First-principles data

compound  symmetry  system  method  result
MgYAl4  P-3m1  -  r2SCAN meta-GGA  computed Eg 0.0 eV
strontium molybdenum nickel phosphide SrMoNiP2  I-4m2, No. 119  neutral missing phosphorus atom, 25-atom cell  HSE06 hybrid DFT  electronic density of states near the Fermi level (within about 0.4 eV) 0.404 states/eV per atom